DFT results

bare W(110) slab, full inhibitor layer of pyridine (bound by pyridine → C5H4N* + ½ H2), 1.48 nm² cell, 4.7 molecules per nm² | r²SCAN+rVV10 | Φ: 2.75 eV
Ir in #225, self-supporting film (orientation (110), thickness 0.68 nm), 5 atomic layers, with 9.5 Cl atoms/nm² adsorbed in an ordered layer on the top face | r²SCAN (remark: this method missed its lab check on elements' work functions; magnetic here, unlike the bulk, perhaps spuriously) | (Φ_top + Φ_bottom)/2: 5.48 eV
I-adsorbed Ag(111) (θ = 4.6 I/nm², initially adsorbate-free surface), 0.86 nm² cell | rev-vdW-DF2//r²SCAN+rVV10 (remark: r2SCAN+rVV10 missed its lab check on level shifts) | Φ: 5.09 eV | shift in work function (ΔΦ) caused by the surface modification: 0.36 eV
Ta in #229, self-supporting film (orientation (100), thickness 0.5 nm), 3 atomic layers | PBEsol on rescaled r²SCAN geometries (remark: this method missed its lab check on elements' work functions) | work function Φ: 3.85 eV
initially clean NiSi(010) (Pnma setting, b the shortest axis) after adsorption of 3.5 I/nm², 1.13 nm² cell | RPBE//r²SCAN+rVV10 (remark: a rebuilt layer, which a real surface needn't reach; the starting surface has a lower form) | Φ: 4.42 eV | shift in work function (ΔΦ) caused by the surface modification: -0.12 eV
initially unpassivated RuAl(110) with sulfur adsorbed to an areal density of 16.0 atoms/nm², 1.00 nm² cell | rev-vdW-DF2//r²SCAN+rVV10 (remark: a rebuilt layer, which a real surface needn't reach; r2SCAN+rVV10 missed its lab check on level shifts; r2SCAN+rVV10's magnetism here may be an artefact) | Φ: 5.72 eV | shift in work function (ΔΦ) caused by the surface modification: 0.79 eV
adsorbed CO on the Si-terminated (112) surface of tetragonal WSi₂, 1.24 nm² cell | rev-vdW-DF2 | electron work function at a surface coverage of 0.8 nm⁻²: 4.83 eV | average Bader charge per adsorbate at a coverage of 0.8 nm⁻²: -0.43 e
pseudomorphically strained Mg thin film on an adsorbate-free Ti-terminated TiN(111) substrate, 1 monolayer | r²SCAN+rVV10 (remark: the slab's magnetism may be an artefact) | Φ: 4.27 eV | nearest-neighbor distance from the first layer to substrate Ti: 3.03 Å | absolute Hirshfeld spin moment per atom of the top layer: 0.00 μ_B
CH₃C(ads) on HfN(100), mixed Hf–N termination, 1.03 nm² cell | rev-vdW-DF2 (remark: the program warned about an electronic state) | electron work function at a surface coverage of 6.8 nm⁻²: 3.02 eV | average Bader charge per adsorbate at a coverage of 6.8 nm⁻²: -0.54 e | electron work function at a surface coverage of 7.8 nm⁻²: 3.11 eV | average Bader charge per adsorbate at a coverage of 7.8 nm⁻²: -0.53 e | electron work function at a surface coverage of 8.8 nm⁻²: 3.07 eV | average Bader charge per adsorbate at a coverage of 8.8 nm⁻²: -0.50 e
I-adsorbed Cu(100) (θ = 1.0 I/nm², initially adsorbate-free surface), 1.01 nm² cell | rev-vdW-DF2//r²SCAN+rVV10 (remark: r2SCAN+rVV10 missed its lab check on level shifts) | Φ: 4.68 eV | shift in work function (ΔΦ) caused by the surface modification: -0.08 eV
CoAl intermetallic in #221, self-supporting film (orientation (111), thickness 1.87 nm), 23 atomic layers, both faces Al-terminated | r²SCAN on rescaled PBEsol geometries (remark: this method missed its lab check on elements' work functions) | work function Φ: 4.72 eV
SiH₃/Ni(111), 0.85 nm² cell | rev-vdW-DF2 | electron work function at a surface coverage of 1.2 nm⁻²: 4.95 eV | average Bader charge per adsorbate at a coverage of 1.2 nm⁻²: 0.24 e | electron work function at a surface coverage of 2.4 nm⁻²: 4.66 eV | average Bader charge per adsorbate at a coverage of 2.4 nm⁻²: 0.23 e | electron work function at a surface coverage of 3.5 nm⁻²: 4.42 eV | average Bader charge per adsorbate at a coverage of 3.5 nm⁻²: 0.23 e
CH₃(ads) on Ti₅Si₃(0001), mixed Si–Ti termination, 1.44 nm² cell | rev-vdW-DF2 (remark: the program warned about an electronic state) | electron work function at a surface coverage of 0.7 nm⁻²: 4.37 eV | average Bader charge per adsorbate at a coverage of 0.7 nm⁻²: -0.67 e | electron work function at a surface coverage of 5.6 nm⁻²: 3.81 eV | average Bader charge per adsorbate at a coverage of 5.6 nm⁻²: -0.66 e | electron work function at a surface coverage of 6.9 nm⁻²: 3.69 eV | average Bader charge per adsorbate at a coverage of 6.9 nm⁻²: -0.66 e
an adlayer of atomic Br on Si-terminated C49-TiSi2(021) (axes a < c < b), 1.36 nm² cell | rev-vdW-DF2 | electron work function at a surface coverage of 0.7 nm⁻²: 4.85 eV | average Bader charge per adsorbate at a coverage of 0.7 nm⁻²: -0.60 e | electron work function at a surface coverage of 3.7 nm⁻²: 4.48 eV | average Bader charge per adsorbate at a coverage of 3.7 nm⁻²: -0.60 e | electron work function at a surface coverage of 5.2 nm⁻²: 4.98 eV | average Bader charge per adsorbate at a coverage of 5.2 nm⁻²: -0.59 e
MoP (molybdenum phosphide) in #187, self-supporting film (orientation (0001), thickness 0.8 nm), 5 atomic layers, both faces Mo-terminated, with 5.5 O atoms/nm² adsorbed in an ordered layer on the top face | r²SCAN (remark: this method missed its lab check on elements' work functions) | (Φ_top + Φ_bottom)/2: 4.55 eV
F-covered Mo₃Si(110) surface with Si termination (atomic F adlayer), 1.35 nm² cell | rev-vdW-DF2 (remark: the surface itself rearranges; may be far too high, as forms that rebuild the surface were set aside) | electron work function at a surface coverage of 17.7 nm⁻²: 6.38 eV | average Bader charge per adsorbate at a coverage of 17.7 nm⁻²: -0.82 e | electron work function at a surface coverage of 19.2 nm⁻²: 6.43 eV | average Bader charge per adsorbate at a coverage of 19.2 nm⁻²: -0.82 e